Computed values

Formula  Space group  Method  Remark  Formation energy from the elements [eV atom⁻¹]
SnHgAu2TeSe3  Cm, No. 8  r²SCAN  -  -0.15
Ru2WNbTa2  Cmmm, No. 65  r²SCAN  -  -0.31
In3SbS3  Cm  optB86b-vdW  doubtful: it includes the strain energy of another functional's geometry  -0.40
ordered Sc0.8In0.2N  I4/m, No. 87  PET-OMAD-S (machine-learned potential)  -  -1.62
TaZrC2  P4mm, No. 99  r²SCAN  -  -0.91
AlGa2Mn3  Cmmm, No. 65  mBEEF  doubtful: it includes the strain energy of another functional's geometry  -0.23
Ta2W3C5  P-6m2, No. 187  r2SCAN-L  -  -0.24
Cd3PBr2Cl  Pm, No. 6  PET-OMAD-S (machine-learned potential)  -  -0.65